Q: What does r2SCAN+rVV10 give for TaOI2Br [Cm]?
A: The elastic shear modulus is 16 GPa and the Young's modulus is 39 GPa.

Q: What does r2SCAN+U give for La2MgO4 [Pbam] (ISPIN = 1)?
A: The mass per unit volume is 5.96 g/cm^3.

Task: estimate the r2SCAN+rVV10 result for CdIn2SnSb4 [Pmn2_1].
Answer: mass per unit volume 5.70 g/cm^3, energy above the convex hull of competing phases 10 meV atom⁻¹ and crystal binding energy relative to isolated atoms 2.78 eV/atom

Q: What does r2SCAN+rVV10 give for Sn2(S2)(P2S6)2 [I4/mmm]?
A: The mass per unit volume is 2.07 g/cm^3, the energy above the convex hull of competing phases is 252 meV atom⁻¹ and the crystal binding energy relative to isolated atoms is 3.29 eV/atom.

Q: What does r2SCAN give for SrC2 [C2/c]?
A: The calculated band gap Eg is 2.27 eV.

Task: estimate the r2SCAN result for Sc4Mg3Ag3 [P6_3/mmc].
Answer: mass per unit volume 4.52 g/cm^3, energy above the convex hull of competing phases 73 meV atom⁻¹, crystal binding energy relative to isolated atoms 3.09 eV/atom and D(EF) 0.99 per eV per atom

Q: What does r2SCAN give for FeSiN2 [Pna2_1]?
A: The calculated band gap Eg is 0.83 eV.

Q: What does r2SCAN give for Zr2TiO6 [P-1]?
A: The calculated band gap Eg is 3.47 eV.

Task: estimate the r2SCAN result for NaAgSiF6 [C2/m].
Answer: average volume per atom 13.6 A^3/atom

Task: estimate the diffusion Monte Carlo on cohesion (with LDA's fixed nodes) result for AlPS4 [P-42c].
Answer: DMC atomization energy per atom 3.82 eV/atom

Q: What does r2SCAN give for MgFeRu [Imma]?
A: The bulk modulus is 130 GPa.

Task: estimate the r2SCAN result for Ti2Pt3Ag [P4/mmm].
Answer: average volume per atom 15.6 A^3/atom